Computed values

Task: estimate the r2SCAN result for a C vacancy near the interface of SiO2 on the (0001) and (000-1) faces of 4H-SiC (in the 4H-SiC, 3.8 Å away from interface 1 with SiO2, Si face (0001)) (remark: one site in one model; the same calculation in HSE06 missed its lab check).
Answer: position of the +2/+1 charge transition level relative to the valence-band maximum of 4H-SiC 0.97 eV, position of the +1/0 charge transition level relative to the valence-band maximum of 4H-SiC 1.32 eV, position of the 0/-1 charge transition level relative to the valence-band maximum of 4H-SiC 2.09 eV and position of the -1/-2 charge transition level relative to the valence-band maximum of 4H-SiC 2.21 eV